## Al(CH3)Cl2 adsorbed on Mo(111)
detailed balance with unit sticking on r2SCAN+rVV10//rev-vdW-DF2 results
remark: the same calculation in rev-vdW-DF2 missed its lab check on binding energies
log₁₀ of the desorption rate coefficient in s⁻¹ at 200 °C: -24.3
log₁₀ of the desorption rate coefficient in s⁻¹ at 300 °C: -17.0
log₁₀ of the desorption rate coefficient in s⁻¹ at 400 °C: -11.9

## Al(C<sub>2</sub>H<sub>5</sub>)<sub>2</sub>Cl on the Al-terminated (001) surface of θ-phase CuAl<sub>2</sub>
detailed balance with unit sticking on rev-vdW-DF2 results
remark: this method missed its lab check on binding energies
log₁₀ of the desorption rate coefficient in s⁻¹ at 200 °C: 2.1
log₁₀ of the desorption rate coefficient in s⁻¹ at 300 °C: 4.8
log₁₀ of the desorption rate coefficient in s⁻¹ at 400 °C: 6.6

## PF3 adsorbed on Si-terminated NiSi2(111)
detailed balance with unit sticking on r2SCAN+rVV10//rev-vdW-DF2 results
remark: the same calculation in rev-vdW-DF2 missed its lab check on binding energies
log₁₀ of the desorption rate coefficient in s⁻¹ at 200 °C: 12.5
log₁₀ of the desorption rate coefficient in s⁻¹ at 300 °C: 12.9
log₁₀ of the desorption rate coefficient in s⁻¹ at 400 °C: 13.2

## SiH2I2 adsorbed on Mo/Si-terminated tetragonal MoSi2(110)
detailed balance with unit sticking on optB88-vdW//rev-vdW-DF2 results
remark: the same calculation in rev-vdW-DF2 missed its lab check on binding energies
log₁₀ of the desorption rate coefficient in s⁻¹ at 200 °C: -11.5
log₁₀ of the desorption rate coefficient in s⁻¹ at 300 °C: -6.6
log₁₀ of the desorption rate coefficient in s⁻¹ at 400 °C: -3.2

## MoBr<sub>4</sub> adsorbate on the mixed molybdenum/nitrogen termination of beta-Mo<sub>2</sub>N(001)
detailed balance with unit sticking on optB88-vdW//rev-vdW-DF2 results
remark: the same calculation in rev-vdW-DF2 missed its lab check on binding energies
log₁₀ of the desorption rate coefficient in s⁻¹ at 200 °C: -46.3
log₁₀ of the desorption rate coefficient in s⁻¹ at 300 °C: -34.9
log₁₀ of the desorption rate coefficient in s⁻¹ at 400 °C: -27.0

## HCl/CoAl(110) with mixed Al/Co termination
detailed balance with unit sticking on rev-vdW-DF2 results
remark: this method missed its lab check on binding energies
log₁₀ of the desorption rate coefficient in s⁻¹ at 200 °C: 11.4
log₁₀ of the desorption rate coefficient in s⁻¹ at 300 °C: 11.8
log₁₀ of the desorption rate coefficient in s⁻¹ at 400 °C: 12.0

## CH<sub>2</sub>NH/HfN(100) with mixed Hf/N termination
detailed balance with unit sticking on RPBE//rev-vdW-DF2 results
remark: the same calculation in rev-vdW-DF2 missed its lab check on binding energies
log₁₀ of the desorption rate coefficient in s⁻¹ at 200 °C: 1.8
log₁₀ of the desorption rate coefficient in s⁻¹ at 300 °C: 4.5
log₁₀ of the desorption rate coefficient in s⁻¹ at 400 °C: 6.3

## CH<sub>3</sub>CH(CH<sub>3</sub>)NCCH<sub>2</sub>/NiAl(110) with mixed Al/Ni termination
detailed balance with unit sticking on optB88-vdW//rev-vdW-DF2 results
remark: the same calculation in rev-vdW-DF2 missed its lab check on binding energies
log₁₀ of the desorption rate coefficient in s⁻¹ at 200 °C: 0.0
log₁₀ of the desorption rate coefficient in s⁻¹ at 300 °C: 3.3
log₁₀ of the desorption rate coefficient in s⁻¹ at 400 °C: 5.6

## H2O adsorbed on Rh(111)
detailed balance with unit sticking on r2SCAN+rVV10//rev-vdW-DF2 results
remark: the same calculation in rev-vdW-DF2 missed its lab check on binding energies; the slab's lower magnetic state isn't used
log₁₀ of the desorption rate coefficient in s⁻¹ at 200 °C: 8.6
log₁₀ of the desorption rate coefficient in s⁻¹ at 300 °C: 9.6
log₁₀ of the desorption rate coefficient in s⁻¹ at 400 °C: 10.3

## NO on Pt(111)
detailed balance with unit sticking on optB88-vdW//rev-vdW-DF2 results
remark: the same calculation in rev-vdW-DF2 missed its lab check on binding energies
log₁₀ of the desorption rate coefficient in s⁻¹ at 200 °C: -3.6
log₁₀ of the desorption rate coefficient in s⁻¹ at 300 °C: -0.1
log₁₀ of the desorption rate coefficient in s⁻¹ at 400 °C: 2.4

## ZnCl<sub>2</sub> on Cu(111)
detailed balance with unit sticking on r2SCAN+rVV10//rev-vdW-DF2 results
remark: the same calculation in rev-vdW-DF2 missed its lab check on binding energies; some starts fell apart, so it may be short-lived
log₁₀ of the desorption rate coefficient in s⁻¹ at 200 °C: -2.2
log₁₀ of the desorption rate coefficient in s⁻¹ at 300 °C: 0.8
log₁₀ of the desorption rate coefficient in s⁻¹ at 400 °C: 2.8

## CH<sub>3</sub>CH(CH<sub>3</sub>)NCCH<sub>2</sub>/NiSi(111) with mixed Ni/Si termination
detailed balance with unit sticking on r2SCAN+rVV10//rev-vdW-DF2 results
remark: the same calculation in rev-vdW-DF2 missed its lab check on binding energies
log₁₀ of the desorption rate coefficient in s⁻¹ at 200 °C: -11.5
log₁₀ of the desorption rate coefficient in s⁻¹ at 300 °C: -6.1
log₁₀ of the desorption rate coefficient in s⁻¹ at 400 °C: -2.3

## Al(N(CH<sub>3</sub>)<sub>2</sub>)2I adsorbed on the Al-terminated Al<sub>3</sub>Ta(110) surface
detailed balance with unit sticking on r2SCAN+rVV10//rev-vdW-DF2 results
remark: the same calculation in rev-vdW-DF2 missed its lab check on binding energies
log₁₀ of the desorption rate coefficient in s⁻¹ at 200 °C: -15.3
log₁₀ of the desorption rate coefficient in s⁻¹ at 300 °C: -9.1
log₁₀ of the desorption rate coefficient in s⁻¹ at 400 °C: -4.8

## SiHCl<sub>3</sub> adspecies on the Si termination of Mo<sub>5</sub>Si<sub>3</sub>(110)
detailed balance with unit sticking on r2SCAN+rVV10//rev-vdW-DF2 results
remark: the same calculation in rev-vdW-DF2 missed its lab check on binding energies
log₁₀ of the desorption rate coefficient in s⁻¹ at 200 °C: 12.0
log₁₀ of the desorption rate coefficient in s⁻¹ at 300 °C: 12.6
log₁₀ of the desorption rate coefficient in s⁻¹ at 400 °C: 12.9

## C<sub>2</sub>H<sub>2</sub>/Ti<sub>5</sub>Si<sub>3</sub>(0001) with mixed Si/Ti termination
detailed balance with unit sticking on RPBE//rev-vdW-DF2 results
remark: the same calculation in rev-vdW-DF2 missed its lab check on binding energies; its magnetic state may differ from rev-vdW-DF2's; the program warned about an electronic state
log₁₀ of the desorption rate coefficient in s⁻¹ at 200 °C: -19.6
log₁₀ of the desorption rate coefficient in s⁻¹ at 300 °C: -13.2
log₁₀ of the desorption rate coefficient in s⁻¹ at 400 °C: -8.7

## SiCl<sub>4</sub> on Ru(0001)
detailed balance with unit sticking on optB88-vdW//rev-vdW-DF2 results
remark: the same calculation in rev-vdW-DF2 missed its lab check on binding energies
log₁₀ of the desorption rate coefficient in s⁻¹ at 200 °C: 9.7
log₁₀ of the desorption rate coefficient in s⁻¹ at 300 °C: 10.7
log₁₀ of the desorption rate coefficient in s⁻¹ at 400 °C: 11.3

## AlH<sub>2</sub>(CH<sub>3</sub>)/IrAl(110) with mixed Al/Ir termination
detailed balance with unit sticking on optB88-vdW//rev-vdW-DF2 results
remark: the same calculation in rev-vdW-DF2 missed its lab check on binding energies; a bond is so stretched that an adsorbate may be little more than its pieces
log₁₀ of the desorption rate coefficient in s⁻¹ at 200 °C: -20.7
log₁₀ of the desorption rate coefficient in s⁻¹ at 300 °C: -14.2
log₁₀ of the desorption rate coefficient in s⁻¹ at 400 °C: -9.7

## HF on Ir(111)
detailed balance with unit sticking on r2SCAN+rVV10//rev-vdW-DF2 results
remark: the same calculation in rev-vdW-DF2 missed its lab check on binding energies
log₁₀ of the desorption rate coefficient in s⁻¹ at 200 °C: 11.3
log₁₀ of the desorption rate coefficient in s⁻¹ at 300 °C: 11.6
log₁₀ of the desorption rate coefficient in s⁻¹ at 400 °C: 11.7

## Si<sub>3</sub>H<sub>8</sub> adspecies on the Si termination of CoSi<sub>2</sub>(111)
detailed balance with unit sticking on optB88-vdW//rev-vdW-DF2 results
remark: the same calculation in rev-vdW-DF2 missed its lab check on binding energies; an adsorbed state has a lower form, perhaps behind a barrier
log₁₀ of the desorption rate coefficient in s⁻¹ at 200 °C: 10.4
log₁₀ of the desorption rate coefficient in s⁻¹ at 300 °C: 11.4
log₁₀ of the desorption rate coefficient in s⁻¹ at 400 °C: 12.1

## Al(CH<sub>3</sub>)<sub>2</sub>Br adspecies on the Al termination of Al<sub>3</sub>Ti(110)
detailed balance with unit sticking on rev-vdW-DF2 results
remark: this method missed its lab check on binding energies; an adsorbate has partly split; some starts fell apart, so it may be short-lived
log₁₀ of the desorption rate coefficient in s⁻¹ at 200 °C: 5.5
log₁₀ of the desorption rate coefficient in s⁻¹ at 300 °C: 7.5
log₁₀ of the desorption rate coefficient in s⁻¹ at 400 °C: 8.9

## AlH2(N(CH3)2) adsorbed on Al/Rh-terminated RhAl(110)
detailed balance with unit sticking on rev-vdW-DF2 results
remark: this method missed its lab check on binding energies
log₁₀ of the desorption rate coefficient in s⁻¹ at 200 °C: -17.2
log₁₀ of the desorption rate coefficient in s⁻¹ at 300 °C: -11.5
log₁₀ of the desorption rate coefficient in s⁻¹ at 400 °C: -7.4

## CH3CHNCH3 adsorbed on Al-terminated RuAl(100)
detailed balance with unit sticking on r2SCAN+rVV10//rev-vdW-DF2 results
remark: the same calculation in rev-vdW-DF2 missed its lab check on binding energies
log₁₀ of the desorption rate coefficient in s⁻¹ at 200 °C: 4.4
log₁₀ of the desorption rate coefficient in s⁻¹ at 300 °C: 6.8
log₁₀ of the desorption rate coefficient in s⁻¹ at 400 °C: 8.4

## HF adsorbed on Al-terminated γ-TiAl(110)
detailed balance with unit sticking on r2SCAN+rVV10//rev-vdW-DF2 results
remark: the same calculation in rev-vdW-DF2 missed its lab check on binding energies; some starts fell apart, so it may be short-lived; the slab's lower magnetic state isn't used
log₁₀ of the desorption rate coefficient in s⁻¹ at 200 °C: 10.9
log₁₀ of the desorption rate coefficient in s⁻¹ at 300 °C: 11.3
log₁₀ of the desorption rate coefficient in s⁻¹ at 400 °C: 11.6

## CH<sub>3</sub>CH<sub>2</sub>CH<sub>3</sub> on the Si-terminated PtSi(011) surface (axes b < a < c)
detailed balance with unit sticking on r2SCAN+rVV10//rev-vdW-DF2 results
remark: the same calculation in rev-vdW-DF2 missed its lab check on binding energies
log₁₀ of the desorption rate coefficient in s⁻¹ at 200 °C: 11.7
log₁₀ of the desorption rate coefficient in s⁻¹ at 300 °C: 12.2
log₁₀ of the desorption rate coefficient in s⁻¹ at 400 °C: 12.5

## AlH<sub>3</sub>(N(CH<sub>3</sub>)<sub>3</sub>) adsorbate on Ni(111)
detailed balance with unit sticking on r2SCAN+rVV10//rev-vdW-DF2 results
remark: the same calculation in rev-vdW-DF2 missed its lab check on binding energies
log₁₀ of the desorption rate coefficient in s⁻¹ at 200 °C: -17.0
log₁₀ of the desorption rate coefficient in s⁻¹ at 300 °C: -11.1
log₁₀ of the desorption rate coefficient in s⁻¹ at 400 °C: -7.0

## TiCl<sub>3</sub>/TiN(100) with mixed N/Ti termination
detailed balance with unit sticking on optB88-vdW//rev-vdW-DF2 results
remark: the same calculation in rev-vdW-DF2 missed its lab check on binding energies
log₁₀ of the desorption rate coefficient in s⁻¹ at 200 °C: -17.4
log₁₀ of the desorption rate coefficient in s⁻¹ at 300 °C: -11.2
log₁₀ of the desorption rate coefficient in s⁻¹ at 400 °C: -7.0

## cyclo[CH(SiH<sub>3</sub>)CHCHCHCH]* on Ru/Si-terminated CsCl-type RuSi(110)
detailed balance with unit sticking on optB88-vdW//rev-vdW-DF2 results
remark: the same calculation in rev-vdW-DF2 missed its lab check on binding energies
log₁₀ of the desorption rate coefficient in s⁻¹ at 200 °C: -3.1
log₁₀ of the desorption rate coefficient in s⁻¹ at 300 °C: 0.8
log₁₀ of the desorption rate coefficient in s⁻¹ at 400 °C: 3.6

## MoOCl<sub>4</sub> adspecies on the Si termination of Mo<sub>3</sub>Si(110)
detailed balance with unit sticking on RPBE//rev-vdW-DF2 results
remark: the same calculation in rev-vdW-DF2 missed its lab check on binding energies
log₁₀ of the desorption rate coefficient in s⁻¹ at 200 °C: 1.5
log₁₀ of the desorption rate coefficient in s⁻¹ at 300 °C: 4.4
log₁₀ of the desorption rate coefficient in s⁻¹ at 400 °C: 6.4

## AlH2(MeCp) adsorbed on Al/Sc-terminated Al3Sc(111)
detailed balance with unit sticking on optB88-vdW//rev-vdW-DF2 results
remark: the same calculation in rev-vdW-DF2 missed its lab check on binding energies; some starts fell apart, so it may be short-lived
log₁₀ of the desorption rate coefficient in s⁻¹ at 200 °C: -0.5
log₁₀ of the desorption rate coefficient in s⁻¹ at 300 °C: 2.7
log₁₀ of the desorption rate coefficient in s⁻¹ at 400 °C: 4.9

## SiCl3CH2CHCH2 adsorbed on Ni-terminated δ-Ni2Si(100) (axes b < a < c)
detailed balance with unit sticking on optB88-vdW//rev-vdW-DF2 results
remark: the same calculation in rev-vdW-DF2 missed its lab check on binding energies
log₁₀ of the desorption rate coefficient in s⁻¹ at 200 °C: 0.9
log₁₀ of the desorption rate coefficient in s⁻¹ at 300 °C: 4.0
log₁₀ of the desorption rate coefficient in s⁻¹ at 400 °C: 6.1

## CH<sub>2</sub>NH adspecies on the Si termination of NbSi<sub>2</sub>(10-12)
detailed balance with unit sticking on RPBE//rev-vdW-DF2 results
remark: the same calculation in rev-vdW-DF2 missed its lab check on binding energies
log₁₀ of the desorption rate coefficient in s⁻¹ at 200 °C: 6.7
log₁₀ of the desorption rate coefficient in s⁻¹ at 300 °C: 8.6
log₁₀ of the desorption rate coefficient in s⁻¹ at 400 °C: 10.0

## CH<sub>2</sub>NH on Co(0001)
detailed balance with unit sticking on r2SCAN+rVV10//rev-vdW-DF2 results
remark: the same calculation in rev-vdW-DF2 missed its lab check on binding energies
log₁₀ of the desorption rate coefficient in s⁻¹ at 200 °C: -0.2
log₁₀ of the desorption rate coefficient in s⁻¹ at 300 °C: 2.9
log₁₀ of the desorption rate coefficient in s⁻¹ at 400 °C: 5.0